DFT results

Calculations on an O atom (bonded to 2 In and 2 Zn at 1.99 to 2.32 Å) in amorphous InGaZnO4 of low density (4.75 g/cm³) (defect-free, quenched sample 8) with HSE06 on r2SCAN geometries (remark: such values missed their lab check; a learned potential made the glass) yield a nuclear quadrupole coupling constant C_Q of ¹⁷O of 3.52 MHz.